First-principles data

Ca2LuVO6 in P21/c / PBE+U / magnetic moment 0.00 μB per atom
tetragonal MnFeNi6 in P4/mmm, (001) in-plane biaxial strain of +1.5% / LDA / magnetic moment 1.18 μB per atom
rhombohedral PtCu2Co2 in R3m / PBE / magnetic moment 0.70 μB per atom
B2 NiMn in Pm-3m, constrained to the NiTi lattice / LDA+SOC / magnetic moment 2.17 μB per atom
orthorhombic CaFeOS in Cmc2_1, (001) in-plane biaxial strain of -0.5% / PBE / magnetic moment 0.00 μB per atom
tetragonal PtCo2Ni in P4/mmm, constrained to the FeCo2Ni lattice / SCAN / magnetic moment 1.25 μB per atom
Li2CoAlF7 in Imma / r2SCAN / magnetic moment 0.27 μB per atom
cubic vanadium ditelluride in Pa-3 / PBEsol / magnetic moment 0.99 μB per atom
tetragonal Ni2PO5 in I4_1/amd / PBE+U / magnetic moment 0.38 μB per atom
cubic Ca2CrReO6 in Fm-3m / PBE (remark: doubtful) / magnetic moment 0.10 μB per atom
orthorhombic V2Se5 in Pmmn / PBEsol / magnetic moment 0.12 μB per atom
tetragonal CoNi in P4/mmm, (001) in-plane biaxial strain of -0.75% / PBEsol / magnetic moment 1.10 μB per atom; vs experiment: unstrained CoNi (Fm-3m): saturation moment per atom 1.2 μB (extrapolated to 0 K and infinite field, magnetic induction)
Hg2CrOF5 in P31 / PBE+U / magnetic moment 0.33 μB per atom
tetragonal NaKMnF4 in I4mm / HSE06 / magnetic moment 0.71 μB per atom
VFeNiSi in I-4m2, at 8 GPa / PBE / magnetic moment 0.00 μB per atom
rhombohedral cobalt aluminide in R-3m, +0.75% axial strain in the [11-20] direction / LDA / magnetic moment 0.24 μB per atom